DFT results

Compound & Space group & Method & Result \\
\hline
AgO₅RhSr₂ & Cmcm, no. 63 & r2SCAN meta-GGA & mean Bader charge (Ag) 0.76 e; mean Bader charge (Sr) 1.59 e; mean Bader charge (Rh) 1.57 e; mean Bader charge (O) -1.10 e \\
RbI4Br & P-1 & r²SCAN+rVV10 & mean Bader charge (Rb) 0.85 e; mean Bader charge (I) -0.11 e; mean Bader charge (Br) -0.41 e \\
C₃Sc₄Sn₃Ta₂ & C2/c, no. 15 & r2SCAN meta-GGA & mean Bader charge (Sc) 1.58 e; mean Bader charge (Ta) 1.41 e; mean Bader charge (Sn) -0.93 e; mean Bader charge (C) -2.12 e \\
CaCuPdY & Amm2, no. 38 & r2SCAN meta-GGA & mean Bader charge (Ca) 1.32 e; mean Bader charge (Y) 1.57 e; mean Bader charge (Pd) -1.71 e; mean Bader charge (Cu) -1.19 e \\
AgCa₆Mg₅ & Cmmm, no. 65 & r2SCAN meta-GGA & mean Bader charge (Ca) 1.22 e; mean Bader charge (Mg) -1.10 e; mean Bader charge (Ag) -1.81 e \\
Sr₂Te₆Tl₃U & C2/m, no. 12 & r²SCAN+rVV10 & mean Bader charge (Tl) 0.48 e; mean Bader charge (Sr) 1.46 e; mean Bader charge (U) 1.75 e; mean Bader charge (Te) -1.02 e \\
La₄RhTe₃ & P2/c, no. 13 & r²SCAN+rVV10 & mean Bader charge (La) 1.50 e; mean Bader charge (Rh) -2.01 e; mean Bader charge (Te) -1.33 e \\
B₃ReU & P6₃/mmc, no. 194 & r2SCAN meta-GGA & mean Bader charge (U) 1.78 e; mean Bader charge (Re) 0.25 e; mean Bader charge (B) -0.68 e \\